Compound & Space group & System & Method & Result \\
\hline
hafnium zirconium titanium sulfide HfZrTiS6 & No. 8 & uniaxial strain ε = +2.4% along [010] & r²SCAN+D3(BJ) & maximum distance from Zr to its first-shell neighbors 2.579 Å; mean strain normal to the load axis -0.441 % \\
zirconium titanium tin sulfide ZrTi2SnS8 & No. 10 & (001)-plane biaxial strain: +0.75% & r²SCAN+D3(BJ) & maximum distance from Zr to its first-shell neighbors 2.583 Å; ε_⊥ (normal to the (001) plane) -0.434 % \\
potassium zirconium fluoride KZrF5 & No. 71 & (001)-plane biaxial strain: -1% & DFT (r2SCAN) & maximum distance from Zr to its first-shell neighbors 2.073 Å; ε_⊥ (normal to the (001) plane) 0.070 % \\
HfZrO4 (hafnium zirconate) & No. 7 & (001)-plane biaxial strain: -0.5% & DFT (r2SCAN) & maximum distance from Zr to its first-shell neighbors 2.257 Å; ε_⊥ (normal to the (001) plane) 0.331 % \\
CuZr2 & C2/m & at 7.5 GPa & DFT (r2SCAN) & maximum distance from Zr to its first-shell neighbors 3.248 Å; volumetric change -6.026 % \\
Rb2ZrCl2I4 & No. 12 & (001)-plane biaxial strain: +1.5% & hybrid DFT (HSE06) & maximum distance from Zr to its first-shell neighbors 2.440 Å; ε_⊥ (normal to the (001) plane) 0.003 % \\
Zr8AgAuIn2 intermetallic & No. 12 & (001)-plane biaxial strain: +2% & DFT (r2SCAN) & maximum distance from Zr to its first-shell neighbors 3.196 Å; ε_⊥ (normal to the (001) plane) -2.466 % \\
Zr2PbGeS6Se2 & No. 8 & (100)-plane biaxial strain: +0.5% & r²SCAN+D3(BJ) & maximum distance from Zr to its first-shell neighbors 2.872 Å; ε_⊥ (normal to the (100) plane) -0.523 % \\